Calculated properties

GGA-PBEsol gives the band of the O-H stretch of OH bonded to Ge (3 modes per cell) at the reacting site before the step O-H* + MoO2Cl2 → O-MoO2Cl* + HCl on dimerized Ge(100)-(2×1) slab with one Ge–OH and one Ge–H bond per dimer (all Ge–OH on the same side of the row) (1.3 nm² cell) (remark: not checked against measurements; rough, from few k-points) an IR intensity per cell summed over both in-plane directions of 120 km/mol.
rev-vdW-DF2//r²SCAN+rVV10 predicts that HCl adsorbed on monolayer MoSe₂ (freestanding) (coverage 0.66 per nm², intact) (remark: not checked against measurements) has an adsorption energy (negative if bound) of -0.16 eV.